PBEsol predicts that a (11-20)-oriented MgNi4P2 surface in R-3m, no. 166 (9.4 Å slab) has a work function of 4.71 eV.
HSE06 predicts that a (110)-oriented Zr2PdGa surface in P4/mmm, no. 123 (8.5 Å slab) has a work function of 3.78 eV.
HSE06 predicts that a (101)-oriented Nb3Pd2 surface in I4/mmm, no. 139 (11.0 Å slab) has a work function of 4.24 eV.
mBEEF predicts that the (100) surface of V2Sn in I4/mmm (4.8 Å film) has a work function of 3.98 eV.
GAM gives a (0001)-oriented Au2AgZn4 surface in R-3m, no. 166 (13.8 Å slab) a work function of 4.02 eV.
r2SCAN+D3(BJ) predicts that a (100)-oriented ScRhPtSn surface in I-4m2, no. 119 (8.4 Å slab) has a work function of 4.05 eV.
r2SCAN gives a (010)-oriented Sr2AgGa surface in Amm2, no. 38 (4.5 Å slab) a work function of 2.24 eV.
PBEsol gives a (100)-oriented WMo2Ge6 surface in Fmmm, no. 69 (9.3 Å slab) a work function of 4.41 eV.
PBEsol gives the (10-10) surface of Zr2Co3Al in P63/mmc (4.4 Å film) a work function of 3.69 eV.
PBEsol predicts that the (010) surface of Ti3S in Cmcm (9.2 Å film) has a work function of 4.17 eV.
HSE06 predicts that a (010)-oriented La3Pt4Ge2 surface in C2/m, no. 12 (6.5 Å slab) has a work function of 3.64 eV.
r2SCAN gives a freestanding sheet of Si2Te in Cmcm, no. 63 (2L) a work function of 4.11 eV.
PBEsol gives a (010)-oriented CoPt2Ni3 surface in Cm, no. 8 (3.9 Å slab) a work function of 4.94 eV.
r2SCAN gives a (10-10)-oriented La6IrCo surface in R-3, no. 148 (5.9 Å slab) a work function of 2.58 eV.
r2SCAN+SOC predicts that a (001)-oriented Pd6Au5Al surface in Immm, no. 71 (18.7 Å slab) has a work function of 5.12 eV.
HSE12s predicts that a (010)-oriented La3Pt2Ge4 surface in C2/m, no. 12 (4.3 Å slab) has a work function of 3.98 eV.